Calculated properties

Compound  Space group  System  Functional  Remark  Result
ZrNbSiGe  Pmmm, orthorhombic  -1% (100) biaxial strain  DFT (PBEsol)  -  DOS within ~0.2 eV of EF 0.581 states/eV per atom; average Fermi velocity 5.158 10⁵ m/s; E_strain 1.928 meV per atom; avg. in-plane stress (+ = tension) -1.843 GPa
TiAgZn6  P4/mmm  -  HSE06 hybrid DFT  -  DOS within ~0.2 eV of EF 0.264 states/eV per atom
Co4ZnSi3  R3  -2.4% biaxial strain in the (0001) plane, other dimensions held  r2SCAN meta-GGA  -  DOS within ~0.2 eV of EF 0.227 states/eV per atom; spin polarization near the Fermi level -16.27 %; maximum local spin moment 0.653 Bohr magnetons; avg. in-plane stress (+ = tension) -14.19 GPa
CoPd2Zn  P4mm  +0.75% biaxial strain in the (001) plane  HSE06 hybrid DFT  -  DOS within ~0.2 eV of EF 0.419 states/eV per atom; spin polarization near the Fermi level -42.99 %; maximum local spin moment 2.252 Bohr magnetons
NbCu3Al  Cmcm, orthorhombic  -1.5% uniaxial deformation along [001]  r2SCAN+SOC  -  DOS within ~0.2 eV of EF 0.439 states/eV per atom
Ru4IrRhSi2  P-4m2  on the lattice of Fe4IrRhSi2  r2SCAN meta-GGA  -  DOS within ~0.2 eV of EF 0.753 states/eV per atom; spin polarization near the Fermi level -15.54 %; maximum local spin moment 1.379 Bohr magnetons
Mg3NiAu2  P4/mmm  -  r2SCAN meta-GGA  -  DOS within ~0.2 eV of EF 0.342 states/eV per atom
TaMoSi3C5  P3m1, trigonal  -  SCAN+rVV10  doubtful: the average over energy may be far from the value at the Fermi level itself, and can even change the other way  DOS within ~0.2 eV of EF 0.293 states/eV per atom
W2RuCu  P4/mmm, tetragonal  -  SCAN  -  DOS within ~0.2 eV of EF 0.505 states/eV per atom; average Fermi velocity 5.318 10⁵ m/s
Mg2HfPb  P4/mmm, tetragonal  -  LDA (VWN)  -  DOS within ~0.2 eV of EF 0.470 states/eV per atom; average Fermi velocity 5.884 10⁵ m/s
Ge2Si  I4/mmm  started as MoSi2 type  GFN1-xTB (tight binding)  -  DOS within ~0.2 eV of EF 0.446 states/eV per atom; average Fermi velocity 9.268 10⁵ m/s
W2RuCo5  Amm2, orthorhombic  -3% uniaxial deformation along [010]  DFT (PBEsol)  -  DOS within ~0.2 eV of EF 0.879 states/eV per atom; E_strain 16.27 meV per atom; uniaxial stress (+ tensile, − compressive) -15.41 GPa